Compound & Functional & Remark & Reaction energy without zero-point or thermal corrections [eV] & Δ$_r$G at 200 °C, p$_i$ = 1 bar for every gas [eV] & Δ$_r$G at 300 °C, p$_i$ = 1 bar for every gas [eV] & Δ$_r$G at 400 °C, p$_i$ = 1 bar for every gas [eV] \\
\hline
reaction Mo((CH3)3CN)2(N(CH3)2)2(g) + 6 (CH3)3CNH2(g) → Mo(s) + 12 CH3CH2CH3(g) + 5 N2(g) & r2SCAN+rVV10//rev-vdW-DF2 & this method missed its lab check, putting depositions too far uphill & -1.53 & -9.67 & -11.20 & -12.71 \\
reaction 1/2 [RuF5]2(g) + 5/2 CH3CH2OH(g) → Ru(s) + 5/2 CH3CHO(g) + 5 HF(g) & r2SCAN+rVV10//rev-vdW-DF2 & this method missed its lab check, putting depositions too far uphill & -0.39 & -3.89 & -4.54 & -5.19 \\